DFT results

Compound	Space group	System	Theory	Remark	Result	lab value
tetragonal In6P3As2Sb	P-4m2, tetragonal	-	GGA-PBE	doubtful: it includes the strain energy of another functional's geometry	energy of formation -0.18 eV per atom	-
TaNb2VO10	Pm	-	MS2	doubtful: it includes the strain energy of another functional's geometry	energy of formation -2.52 eV per atom	-
SiO2	P6222	+1.5% biaxial strain in the (10-10) plane	Tersoff (force field)	-	energy relative to the unstrained cell 3.021 meV/atom; mean in-plane stress, positive in tension 2.264 GPa	-
monoclinic Fe3Co2Pd5	C2/m, monoclinic	+1.6% (100) biaxial strain	GGA-PBE	-	density of states within about 0.2 eV of the Fermi level 0.931 states/eV per atom; spin polarisation near the Fermi level -69.70 %; largest spin moment on one atom 3.039 μB; energy relative to the unstrained cell 6.383 meV/atom; mean in-plane stress, positive in tension 4.657 GPa	-
orthorhombic HfZrIn	Ima2, orthorhombic	-	PET-OMAD-S (machine-learned potential)	-	bulk modulus 103 GPa	-
Ge3Si7	Imm2	-1.5% biaxial strain in the (001) plane	rVV10	-	mean electron mass 0.25 electron masses	-
trigonal TaNb2CN2	P3m1, trigonal	-	MACE-MPA-0 (machine-learned potential)	-	shear modulus (Hill average) 127.4 GPa; Young's modulus (Hill average) 339.7 GPa; elastic constant C11 550.4 GPa; elastic constant C12 246.1 GPa; elastic constant C13 201.5 GPa; elastic constant C33 653.5 GPa	-
InGaTe2	I222	-4.5% biaxial strain in the (001) plane	PET-MAD-S 1.6 (machine-learned potential)	without LO-TO splitting	top optical phonon 215 cm⁻¹	-
rhombohedral Co2NiCu2	R3m, rhombohedral	-1.5% equibiaxial strain in (0001), other strain components zero	EAM (force field)	-	energy relative to the unstrained cell 6.145 meV/atom; mean in-plane stress, positive in tension -5.989 GPa	-
tetragonal La2MnCoGa2	P4/nmm, tetragonal	-	GGA-PBE	-	lattice constant a 4.266 Å; lattice constant c 14.56 Å	-
SnSi3	P3m1	at 2 GPa	r²SCAN	doubtful: the gap is so narrow that the bands may be crossed or inverted	calculated band gap 0.10 eV	-
tetragonal Zn2SiO4	I-42d, tetragonal	uniaxial strain ε = +2.4% along [001]	rigid-ion Morse (force field)	-	energy relative to the unstrained cell 1.397 meV/atom; uniaxial stress, positive in tension 1.646 GPa	-
cubic ScN	-	applied [001]–[110] shear of +0.75%	PW91	-	calculated band gap 0.00 eV	unstrained ScN (Fm-3m): band gap 0.9 eV
tetragonal CeAsO4	I4_1/a, tetragonal	fixed SmAsO4 cell	r²SCAN	-	largest spin moment on one atom 0.951 μB	-
monoclinic MnCoNi6	C2/m, monoclinic	-	MEAM (force field)	-	shear modulus (Hill average) 81.41 GPa; Young's modulus (Hill average) 213.5 GPa; Poisson's ratio (Hill average) 0.311; longitudinal speed of sound in a polycrystal 5.849 km/s; transverse speed of sound in a polycrystal 3.063 km/s; elastic Debye temperature 456.6 K	-
rhombohedral Ti4MoN5	R-3m, rhombohedral	uniaxial strain ε = -3% along [0001]	GGA-PBE	-	density of states within about 0.2 eV of the Fermi level 0.434 states/eV per atom	-
cubic SrRuO3	Pm-3m	at 2.5 GPa	GGA-PBEsol	-	density of states within about 0.2 eV of the Fermi level 0.591 states/eV per atom; spin polarisation near the Fermi level 7.95 %; largest spin moment on one atom 0.734 μB	SrRuO3 (perovskite, Pnma) at ambient pressure: ordered moment 1.4 μB (for Ru, neutron diffraction)
tetragonal Ba4CdO5	I4/mmm, tetragonal	-	SevenNet-0 (machine-learned potential)	-	shear modulus (Hill average) 28.89 GPa; Young's modulus (Hill average) 73.63 GPa; elastic constant C11 96.08 GPa; elastic constant C12 41.67 GPa; elastic constant C13 32.12 GPa; elastic constant C33 87.62 GPa	-
monoclinic ordered Ge0.8Si0.2	C2/m, monoclinic	-	PET-OMat-S (machine-learned potential)	-	volume 23.1 Å³ per atom	-
Hf2ZrNbO8	Pmm2	-	GGA-PBE	-	density 8.281 g/cm³; mean distance to the nearest neighbour 2.061 Å; lattice constant a 3.591 Å; lattice constant b 3.592 Å; lattice constant c 10.40 Å; mean distance from the Nb site to its 4 nearest neighbours 2.044 Å	-
Ga5P4As	R3m	-	GFN1-xTB (tight binding)	-	volume 22.8 Å³ per atom	-
ordered Ge0.5Sn0.5Se2	-	two-dimensional (2D) nanosheet	GGA-PBE	-	calculated smallest direct gap 0.418 eV	-
orthorhombic NaLiCr2F8	Immm, orthorhombic	+2.4% (100) biaxial strain	revPBE	-	net moment 0.50 μB per atom	-
cubic RhFe	Pm-3m, cubic	fixed CoFe cell	PW91	-	net moment 1.62 μB per atom	unstrained RhFe (CsCl-type, Pm-3m): saturation moment per atom 1.85 μB (polycrystal, 52.0 at.% Rh; high-temperature ferromagnetic phase, extrapolated to 0 K, magnetization)
monoclinic ordered TiGe0.25Si1.75	C2, monoclinic	uniaxial strain ε = +1.2% along [001]	GGA-PBE	-	lattice constant a 4.826 Å; lattice constant b 8.294 Å; lattice constant c 8.709 Å; density 4.390 g/cm³; mean distance to the nearest neighbour 2.563 Å; shortest distance from Ge to its first shell of neighbours 2.608 Å	-
BiSb	R3m	+1.5% uniaxial strain along [0001]	GGA-PBEsol	-	calculated band gap 0.00 eV	-
tetragonal LiInTe2	P-4m2, tetragonal	-	rev-vdW-DF2	-	lowest optical phonon at the zone centre (negative if imaginary) 41.28 cm⁻¹	-
beta-SiC	-	-	GGA-PBEsol	-	Poisson's ratio (Hill average) 0.172; Vickers hardness (empirical estimate) 27.99 GPa; longitudinal speed of sound in a polycrystal 12.07 km/s; transverse speed of sound in a polycrystal 7.592 km/s; elastic Debye temperature 1142 K	Poisson's ratio 0.14 (3C (β)), microindentation hardness 2500 kgf/mm² (β, cubic), longitudinal speed of sound 11.2 km/s (cubic), Debye temperature 1200 K (3C); SiC (phase not stated): transverse speed of sound 7640 m/s, or 7.64 km/s (ceramic, density 3.1 g/cm3, acoustic microscopy pulse echo)
Ga5N4As	R3m	-	LDA	-	density of states within about 0.2 eV of the Fermi level 0.136 states/eV per atom	-
monoclinic In4Ga3BN8	Pm, monoclinic	-	GGA-PBE	-	volume 13.0 Å³ per atom	-
cubic Co2AlO4	Fd-3m, cubic	-	LDA	-	calculated band gap 0.00 eV	-
BaSnO2	P4mm	-	LDA	-	shear modulus (Hill average) 33.87 GPa; Young's modulus (Hill average) 87.51 GPa; elastic constant C11 122.3 GPa; elastic constant C12 89.92 GPa; elastic constant C13 58.86 GPa	-